Calculated properties

Crystal & Case & Functional & Remark & AEA [eV] \\
\hline
gaseous LiH & name: lithium hydride & r2SCAN-D4//ωB97X-D3(BJ) & this method's mean absolute error is over its lab check's limit; more diffuse functions might bind the anion more & 0.40 \\